## monoclinic FeRu2TiC in C2/m, no. 12
GGA-PBEsol results
near-Fermi-level density of states (DOS, window half-width ≈ 0.4 eV): 0.469 states/eV per atom